Computed values

When a Ga atom (neighbours O at 1.83, 1.86 and 1.97 Å; nearest metal Zn at 2.68 Å; 1.58 Å from the defect) with the most spin in its sphere at an O vacancy (charge +1; the missing O was bonded to 1 Ga and 2 Zn; nearest metals Ga at 1.6 Å, Zn at 1.8 Å, Zn at 2.3 Å, Ga at 3.1 Å and Ga at 3.5 Å) in amorphous Ga-Zn oxide (Ga:Zn = 1:1) is calculated with r2SCAN (remark: a learned potential made the glass; this form is never the stable one in HSE06), the s-orbital spin population in the atom's PAW sphere is 0.105 electrons, the p-orbital spin population in the atom's PAW sphere is 0.117 electrons and the d contribution to the atomic spin moment inside the PAW sphere is 0.006 electrons.
When an O atom (neighbours Zn at 1.89 Å (which has 4 O), Ga at 1.97 Å (6 O), In at 2.19 Å (6 O), In at 2.34 Å (7 O); 2.52 Å from the defect) at interstitial H (charge 0; as H on metal; nearest metals Zn at 1.8 Å, Zn at 2.3 Å, In at 3.2 Å, Ga at 3.2 Å and In at 3.3 Å) in InGaZnO₄ (amorphous) is calculated with LAK on r²SCAN geometries (remark: a learned potential made the glass; the structure isn't a minimum in HSE06; this form is never the stable one in HSE06), the s-orbital spin population in the atom's PAW sphere is 0.004 electrons and the p-orbital spin population in the atom's PAW sphere is 0.105 electrons.